Simulation summary

1. Al3 Pu1 (R-3m): HISS (remark: not the ground state) density of states N(E) averaged over approximately E_F ± 0.4 eV 0.267 states/eV per atom, spin polarization P close to the Fermi level -10.70 %, highest spin moment of any atom 4.779 μ_B
2. Ni12AlP3 (P4/mmm), +1.6% biaxial strain in the (100) plane, other dimensions held: DFT-PBEsol density of states N(E) averaged over approximately E_F ± 0.4 eV 0.783 states/eV per atom, energy relative to the unstrained structure 7.934 meV/atom, mean in-plane normal stress in the tension-positive convention 7.303 GPa
3. Ba2 O9 Ru3 Sr1 (R-3m), at 3 GPa: DFT (LDA) density of states N(E) averaged over approximately E_F ± 0.4 eV 0.590 states/eV per atom
4. In3 Mn1 Ni2 (P4/mmm), at 6 GPa: DFT-r2SCAN density of states N(E) averaged over approximately E_F ± 0.4 eV 0.454 states/eV per atom, highest spin moment of any atom 3.661 μ_B
5. Mo3 Nb5 (P4/mmm): BEEF-vdW density of states N(E) averaged over approximately E_F ± 0.4 eV 0.870 states/eV per atom
6. Fe1 Mn5 Ni8 Pt2 (P-1), -3% biaxial strain in the (001) plane, other dimensions held: DFT-r2SCAN density of states N(E) averaged over approximately E_F ± 0.4 eV 0.539 states/eV per atom, spin polarization P close to the Fermi level -31.23 %, highest spin moment of any atom 3.681 μ_B
7. Mo1 Te8 Ti2 Zr1 (P2/m): DFT (LDA) density of states N(E) averaged over approximately E_F ± 0.4 eV 0.645 states/eV per atom, highest spin moment of any atom 0.000 μ_B
8. Ag15 Pt1 (P-6m2): DFT-PBEsol density of states N(E) averaged over approximately E_F ± 0.4 eV 0.306 states/eV per atom
9. Ni3 Pt4 (R3), no spin: DFT-HSE06 density of states N(E) averaged over approximately E_F ± 0.4 eV 1.127 states/eV per atom, total energy relative to the FM-initialised calculation 844.8 meV per Ni atom
10. Co2 Cr1 Mn1 Zr2 (Cmcm): DFT-HSE06 (remark: doubtful: it relaxed to a cell whose proportions differ from the given one's by over 8%) density of states N(E) averaged over approximately E_F ± 0.4 eV 0.555 states/eV per atom, spin polarization P close to the Fermi level -11.37 %, highest spin moment of any atom 3.937 μ_B
11. Al6 Ni1 Ti1 (C2), -2.4% uniaxial strain along [100]: DFT-HSE06 density of states N(E) averaged over approximately E_F ± 0.4 eV 0.283 states/eV per atom, energy relative to the unstrained structure 4.375 meV/atom, longitudinal stress in uniaxial tension (+) or compression (−) -4.075 GPa
12. Co6Ni2AgAl6 (Fmmm): DFT (LDA) density of states N(E) averaged over approximately E_F ± 0.4 eV 0.780 states/eV per atom, spin polarization P close to the Fermi level -39.55 %, highest spin moment of any atom 1.098 μ_B